Simulation summary

C20H24N4O6 [No. 2] | DFT-HSE06 | calculated direct band gap 4.43 eV | calculated E_gap with SO coupling 4.36 eV
Ga2Mn2Se5 [No. 164] | DFT-HSE06 | calculated direct band gap 1.01 eV
GdTa6Cl18 [R-3] | DFT-HSE06 | calculated direct band gap 1.84 eV | calculated E_gap with SO coupling 0.63 eV
C8H10I2 [C2/c] | DFT-HSE06 | calculated direct band gap 4.41 eV | calculated E_gap with SO coupling 4.30 eV | calculated SOC-corrected minimum direct gap 4.36 eV
Cs2CuAmCl6 [Fm-3m] | DFT-HSE06 | calculated direct band gap 1.23 eV
C15H17NO4 [No. 2] | DFT-HSE06 | calculated direct band gap 4.00 eV | calculated E_gap with SO coupling 3.90 eV
Zn2CuCa2As3 [No. 194] | DFT-HSE06 | calculated direct band gap 0.83 eV | calculated E_gap with SO coupling 0.78 eV
Y2SnSe4 [Fd-3m] | DFT-HSE06 | calculated direct band gap 1.75 eV | calculated E_gap with SO coupling 1.66 eV | calculated SOC-corrected minimum direct gap 1.66 eV
WPbLiF8 [No. 82] | DFT-HSE06 | calculated direct band gap 3.26 eV
CoLa2CaO6 [No. 14] | DFT-HSE06 | calculated direct band gap 3.18 eV
InNaTe [No. 63] | r2SCAN+rVV10 | calculated direct band gap 0.26 eV | calculated E_gap with SO coupling 0.08 eV
VAuCs2S4 [No. 70] | r2SCAN+rVV10 | calculated direct band gap 1.35 eV | calculated E_gap with SO coupling 1.22 eV
KNaAgCl3 [P21/m] | DFT-HSE06 | calculated direct band gap 3.91 eV | calculated E_gap with SO coupling 3.88 eV
Ag3Ce2LiS6 [No. 12] | DFT-HSE06 | calculated direct band gap 1.27 eV | calculated E_gap with SO coupling 1.18 eV | calculated SOC-corrected minimum direct gap 1.18 eV
C14H14MnN10 [P21/c] | DFT-HSE06 | calculated direct band gap 1.92 eV
C18H24CuN2O16S2 [No. 2] | r2SCAN+rVV10 | calculated direct band gap 1.68 eV
Na5At4Cl [I4/mmm] | DFT-HSE06 | calculated direct band gap 3.55 eV | calculated E_gap with SO coupling 2.57 eV | calculated SOC-corrected minimum direct gap 2.57 eV
tetragonal lanthanum iron oxyarsenide | DFT-r2SCAN | calculated direct band gap 0.60 eV
PdMnCuO4 [No. 74] | DFT-HSE06 | calculated direct band gap 1.17 eV
C11H6O4 [P-1] | DFT-HSE06 | calculated direct band gap 3.87 eV | calculated E_gap with SO coupling 3.84 eV
MnLuF7 [No. 11] | DFT-HSE06 | calculated direct band gap 4.73 eV
VHBr4 [C2/c] | DFT-HSE06 | calculated direct band gap 2.43 eV
C10H12CdN4O4 [No. 2] | r2SCAN+rVV10 | calculated direct band gap 4.13 eV
PbAcCuS3 [P21/m] | DFT-HSE06 | calculated direct band gap 2.32 eV | calculated E_gap with SO coupling 2.25 eV | calculated SOC-corrected minimum direct gap 2.25 eV
ErLi2SbS4 [No. 10] | DFT-HSE06 (remark: 4f levels left out) | calculated direct band gap 2.43 eV | calculated E_gap with SO coupling 1.99 eV | calculated SOC-corrected minimum direct gap 2.38 eV
SnCs3F7 [No. 127] | DFT-HSE06 | calculated direct band gap 5.88 eV | calculated E_gap with SO coupling 5.87 eV | calculated SOC-corrected minimum direct gap 5.87 eV
rubidium indium diphosphate [No. 14] | DFT-r2SCAN | calculated direct band gap 4.89 eV
DyNdNa2S4 [No. 10] | DFT-HSE06 (remark: 4f levels left out) | calculated direct band gap 3.11 eV
Cr2P3TeO12 [No. 9] | DFT-HSE06 | calculated direct band gap 2.31 eV | calculated E_gap with SO coupling 1.87 eV
Cu2NaK3F9 [No. 164] | DFT-HSE06 | calculated direct band gap 1.08 eV
AmO2H2Cl [No. 11] | DFT-r2SCAN | calculated direct band gap 0.68 eV | calculated E_gap with SO coupling 0.52 eV
MoGdRa2O6 [No. 139] | r2SCAN+U | calculated direct band gap 0.82 eV | calculated E_gap with SO coupling 0.81 eV